Simulation summary

Calculations on Au replacing Cu in Ba₂Sr₂Cu (P4/mmm) (25% Au doping) with rev-vdW-DF2 yield a mean density of states in a window of roughly ±0.4 eV centred on EF of 1.107 states/eV per atom. With DFT (PBEsol), we obtain for a neutral Fe vacancy defect (site 2 of 3) in Fe₁₄CoPt (Pm3̄m) (32-atom simulation cell) a mean density of states in a window of roughly ±0.4 eV centred on EF of 0.935 states/eV per atom, a spin polarization near the Fermi level of 4.30 %, a total magnetization of the cell of 69.87 Bohr magnetons and a highest spin magnetic moment among all atomic sites of 2.588 Bohr magnetons. With r2SCAN meta-GGA, we obtain for CaHf₃N (R3̄m) a mean density of states in a window of roughly ±0.4 eV centred on EF of 0.772 states/eV per atom. Calculations on Ca2Ir2InSn3 (Cm) with HSE06 hybrid DFT yield a mean density of states in a window of roughly ±0.4 eV centred on EF of 0.321 states/eV per atom. With r2SCAN meta-GGA, we obtain for a neutral Tl-on-Sc antisite defect in Sc₃TlB (Pm3̄m) (35-atom simulation cell) a mean density of states in a window of roughly ±0.4 eV centred on EF of 0.651 states/eV per atom. Calculations on Sn replacing Ga in YPdGa₂ (Cmcm) (1-in-16 replacement) with HSE03 yield a mean density of states in a window of roughly ±0.4 eV centred on EF of 0.329 states/eV per atom. With r2SCAN+D3(BJ)-ATM, we obtain for Sr₂MgAu₃Al₄ (P4̄m2) a mean density of states in a window of roughly ±0.4 eV centred on EF of 0.462 states/eV per atom. With r2SCAN meta-GGA, we obtain for S replacing O (2-fold site) in PdHgRh₂O₆ (Cmmm) (1-in-18 replacement) a mean density of states in a window of roughly ±0.4 eV centred on EF of 0.625 states/eV per atom. Calculations on Ni replacing Pt (next to 4 Mo and 8 Pt) in MoPt₃ (Pmmm) (8.33% Ni doping) with DFT (PBEsol) yield a mean density of states in a window of roughly ±0.4 eV centred on EF of 0.808 states/eV per atom. With HISS, we obtain for C substituting for N in Ca3N (P63/mcm) (1 in 6) a mean density of states in a window of roughly ±0.4 eV centred on EF of 0.373 states/eV per atom. With r2SCAN meta-GGA, we obtain for ScRh₂Si (I4/mmm) a mean density of states in a window of roughly ±0.4 eV centred on EF of 0.311 states/eV per atom. Calculations on TaPtSe₂Te₂ (P3̄m1) with rVV10 yield a mean density of states in a window of roughly ±0.4 eV centred on EF of 0.426 states/eV per atom. Calculations on Ti2Ir2Co2ZnIn (P-4m2) with mBEEF yield a mean density of states in a window of roughly ±0.4 eV centred on EF of 0.373 states/eV per atom, a spin polarization near the Fermi level of 35.68 % and a highest spin magnetic moment among all atomic sites of 1.244 Bohr magnetons. With r2SCAN meta-GGA, we obtain for Pt replacing Pd (11-fold site) in BaPd₄B (Pnma) (1-in-16 replacement) a mean density of states in a window of roughly ±0.4 eV centred on EF of 0.279 states/eV per atom. With rVV10, we obtain for SrNiGe₃ (I4mm) a mean density of states in a window of roughly ±0.4 eV centred on EF of 0.346 states/eV per atom. Calculations on a neutral Pd vacancy in ZrPd2 (I4/mmm) (27-atom cell) with r2SCAN meta-GGA yield a mean density of states in a window of roughly ±0.4 eV centred on EF of 0.521 states/eV per atom. Calculations on a two-dimensional structure of CuCN₂ (Cmcm) (layer number N = 1) with rMS-RPBEl yield a mean density of states in a window of roughly ±0.4 eV centred on EF of 0.306 states/eV per atom. With DFT (PBEsol), we obtain for Au replacing Ir in IrAg₂CuAl₄ (P3m1) (1-in-4 replacement) a mean density of states in a window of roughly ±0.4 eV centred on EF of 0.215 states/eV per atom. With r2SCAN meta-GGA, we obtain for a neutral Zr-on-Hf antisite in HfZrInAl (P4mm) (32-atom cell) a mean density of states in a window of roughly ±0.4 eV centred on EF of 0.621 states/eV per atom. Calculations on Co replacing Pt in NbPtSi (Pnma) (25% Co doping) with DFT-LDA yield a mean density of states in a window of roughly ±0.4 eV centred on EF of 0.575 states/eV per atom. With SCAN, we obtain for In replacing Al in W₃Al (Pm3̄n) (1-in-8 replacement) a mean density of states in a window of roughly ±0.4 eV centred on EF of 0.387 states/eV per atom. With DFT (PBEsol), we obtain for a neutral W vacancy in Ti2WNi (P4/mmm) (32-atom cell) a mean density of states in a window of roughly ±0.4 eV centred on EF of 0.986 states/eV per atom. Calculations on W replacing Mo in MoReSn₂S₈ (P6̄m2) (1-in-4 replacement) with optB88-vdW (remark: doubtful: the cells may differ in a second way, such as a distortion that only some of them made, so their differences needn't come from the stated change) yield a mean density of states in a window of roughly ±0.4 eV centred on EF of 0.218 states/eV per atom. With r2SCAN meta-GGA, we obtain for CoInAgCu₂ (Cmcm) a mean density of states in a window of roughly ±0.4 eV centred on EF of 0.403 states/eV per atom, a spin polarization near the Fermi level of -27.31 % and a highest spin magnetic moment among all atomic sites of 1.877 Bohr magnetons. With DFT (PBEsol), we obtain for a neutral Sc-on-Ag antisite defect in ScZrIrAg (F4̄3m) (32-atom simulation cell) a mean density of states in a window of roughly ±0.4 eV centred on EF of 0.850 states/eV per atom. Calculations on 1T-VS₂ with r2SCAN+D3(BJ) yield a mean density of states in a window of roughly ±0.4 eV centred on EF of 0.527 states/eV per atom, a spin polarization near the Fermi level of 69.59 % and a highest spin magnetic moment among all atomic sites of 1.093 Bohr magnetons. Calculations on Sc₃Sn₃Si₂ (P6̄2m) with OFR2 yield a mean density of states in a window of roughly ±0.4 eV centred on EF of 0.572 states/eV per atom. With DFT-LDA, we obtain for YB₂C (Pbam) a mean density of states in a window of roughly ±0.4 eV centred on EF of 0.210 states/eV per atom. Calculations on Ir replacing Mn in MnCo₂Ge (Fm3̄m) (25% Ir doping) with DFT-LDA yield a mean density of states in a window of roughly ±0.4 eV centred on EF of 0.736 states/eV per atom, a spin polarization near the Fermi level of -13.03 %, a total magnetization of the cell of 18.2 Bohr magnetons and a highest spin magnetic moment among all atomic sites of 2.943 Bohr magnetons. With DFT (PBEsol), we obtain for Nb₂Te (C2/m) a mean density of states in a window of roughly ±0.4 eV centred on EF of 0.625 states/eV per atom. With GAM, we obtain for Si replacing Ga in ScAuGa (P6̄m2) (1-in-12 replacement) (remark: doubtful) a mean density of states in a window of roughly ±0.4 eV centred on EF of 0.585 states/eV per atom. Calculations on Ge replacing Ga in La₆AuGa (C2/m) (1-in-4 replacement) with HISS yield a mean density of states in a window of roughly ±0.4 eV centred on EF of 0.737 states/eV per atom.